Simulation summary

Crystal	Case	Method	Remark	C_Q(¹¹⁵In) [MHz]
amorphous InGaZnO4 of low density (4.75 g/cm³)	In atom (bonded to 4 O; to 5 O without the defect; 2.86 Å from the defect) at an O vacancy (charge +2; the missing O was bonded to 2 In and 1 Zn; nearest metals Zn at 2.4 Å, Zn at 2.8 Å, In at 2.9 Å, Ga at 3.9 Å and Zn at 4.0 Å)	LAK on r2SCAN geometries	such values missed their lab check, which had only other elements; a learned potential made the glass; includes a lasting rearrangement of the glass; the sign means little, as η is near 1	245